DFT results

compound; case; theory; shortest bond from adsorbate N to surface W [Å]
N2H4 adsorbed on bare W(110); coverage 0.88 per nm², intact; rev-vdW-DF2; 2.28